Calculated properties

[r2SCAN shifted to the HSE06 gap] LiLa2US6 (P21/c): onset of direct absorption at 1 per μm = 3.43 eV, computed onset above band gap = 0.71 eV, onset of direct absorption at 10 per μm = 3.73 eV, direct absorption at 589 nm = 0.00 per μm, efficiency of an ideal solar cell 0.5 μm thick by direct absorption = 2.5 %
[r2SCAN meta-GGA] tetragonal NiPd₃Cu₄ (P4/mmm, no. 123): shear modulus = 53.8 GPa, Young's modulus = 147 GPa, Poisson ratio = 0.36, density = 10.3 g/cm³, hydrostatic bulk modulus = 176 GPa, universal anisotropy index = 5.3